Task: estimate the PBEsol result for orthorhombic Ba$_4$Au$_2$BiP (Pmmm) (remark: doubtful: the gap is so narrow that the bands may be crossed or inverted).
Answer: calculated band gap 0.02 eV

Task: estimate the HSE12 result for Pb3SnHgSe5 (R3m).
Answer: calculated band gap 0.81 eV

Task: estimate the HSE06 result for triclinic Li$_2$HgGeS$_3$Se (P1) (P1-ordered, unlike-pair fraction 67%).
Answer: calculated band gap 2.98 eV

Q: What does GFN1-xTB (tight binding) give for trigonal W$_2$SSe$_3$ (P3m1)?
A: The c$_{33}$ is 77.68 GPa, the c$_{44}$ is 16.83 GPa and the ν$_H$ is 0.214.

Task: estimate the r²SCAN result for orthorhombic TaTiNb$_5$Pd (Immm).
Answer: formation enthalpy -0.04 eV/atom

Task: estimate the HISS result for Hf5Fe4Ga (P4/mmm).
Answer: magnetic moment per atom 0.13 μB per atom

Task: estimate the PBEsol+DMFT result for trigonal Co$_2$Al$_3$ (P$\bar{3}$m1) ((11$\bar{2}$0) plane strained biaxially by +1%).
Answer: calculated band gap 0.00 eV

Task: estimate the r2SCAN+rVV10 result for tetragonal Nb$_2$Ni (P4/nmm) (at the lattice parameters of Nb$_2$Pd).
Answer: DOS within ~0.2 eV of E$_F$ 0.990 states/eV per atom

Q: What does r²SCAN give for orthorhombic W$_2$CoAg (Pmm2) (external pressure of 4 GPa)?
A: The mean atomic volume is 14.4 Å³ per atom.

Task: estimate the HSE06+D3 result for 1T-SnSe$_2$.
Answer: calculated smallest valence-to-conduction band gap at the same k-point 1.915 eV and m$_h$* (harmonic average over directions) 0.419 m_0
As measured, SnSe2 (P-3m1) has a smallest direct gap of 1.62 eV (CdI2 type, single crystal, 300 K, forbidden direct transitions, optical absorption edge).

Task: estimate the SevenNet-l3i5 (machine-learned potential) result for orthorhombic CdHg$_4$SeTe$_4$ (Imm2).
Answer: shear modulus (VRH average) 12.02 GPa, isotropic Young's modulus in the Voigt–Reuss–Hill (VRH) scheme 32.32 GPa, ν$_H$ 0.345, aggregate compressional wave velocity V$_P$ 2.686 km/s, transverse elastic wave velocity in the polycrystal 1.308 km/s and Debye temperature from elastic constants 133.0 K

Q: What does PBEsol give for FePt4PdSb (P4/mmm)?
A: The DOS within ~0.4 eV of E$_F$ is 0.602 states/eV per atom, the maximum atom-resolved spin moment is 3.294 μB, the uniaxial magnetocrystalline anisotropy constant K$_u$ (positive for easy axis) is -1.115 MJ/m³ and the orbital moment of the most magnetic element is 0.063 μB.

Q: What does HSE06 give for La3Cu4Ge4 (I-43m) (remark: doubtful: it includes the strain energy of another functional's geometry)?
A: The formation enthalpy is -0.48 eV/atom.

Q: What does r²SCAN give for trigonal Ti$_3$AsO$_2$ (P$\bar{3}$m1)?
A: The crystallographic density D$_x$ is 5.813 g/cm3, the mean nearest-neighbour distance is 2.224 angstrom, the cell length a is 3.199 angstrom, the unit-cell edge length c is 8.073 angstrom and the mean distance between the arsenic site and the 6 closest atoms is 2.594 angstrom.

Task: estimate the SCAN+rVV10 result for monoclinic Na$_2$AgTl$_3$S$_6$ (C2/m) (ε$_{biax}$ = +2.25% in the (001) plane, all other strains zero).
Answer: calculated band gap 0.26 eV

Q: What does r2SCAN+rVV10 give for Pt7Ag (Fm-3m)?
A: The mean atomic volume is 15.2 Å³ per atom.

Task: estimate the MACE-MPA-0 (machine-learned potential) result for tetragonal IrPtPdSi$_3$ (P4mm) (external pressure of 20 GPa).
Answer: mean atomic volume 12.9 Å³ per atom

Q: What does PBEsol give for orthorhombic Nb$_2$TiTa$_5$ (Imm2)?
A: The DOS within ~0.2 eV of E$_F$ is 1.440 states/eV per atom.

Q: What does WC give for monoclinic Pt$_4$CuAl$_3$ (P2/m) (at the lattice parameters of Ag$_4$CuAl$_3$)?
A: The DOS within ~0.2 eV of E$_F$ is 0.325 states/eV per atom.

Q: What does r²SCAN give for orthorhombic KInS$_2$ (Pna2$_1$)?
A: The crystallographic density D$_x$ is 3.167 g/cm3, the mean nearest-neighbour distance is 2.623 angstrom, the cell length a is 6.538 angstrom, the b is 10.70 angstrom, the unit-cell edge length c is 6.539 angstrom and the mean distance between the potassium site and the 4 closest atoms is 3.175 angstrom.

Task: estimate the PBE0-1/3 result for cubic Li$_3$AsO$_4$ (P$\bar{4}$3n) ((001) plane strained biaxially by -1.5%).
Answer: calculated band gap 7.69 eV

Task: estimate the r²SCAN result for monoclinic AgInSn (C2/m).
Answer: cell length a 7.876 angstrom, b 4.547 angstrom, unit-cell edge length c 8.710 angstrom, crystallographic density D$_x$ 7.626 g/cm3, mean nearest-neighbour distance 2.836 angstrom and angle β between the conventional lattice vectors a and c 107.6 degrees

Task: estimate the rVV10 result for orthorhombic C$_8$H$_6$Br$_2$N$_2$ (Pca2$_1$).
Answer: bulk elastic modulus 13 GPa

Q: What does MN15-L give for trigonal NaMgAsI$_6$ (P312)?
A: The m$_h$* (harmonic average over directions) is 1.264 m_0.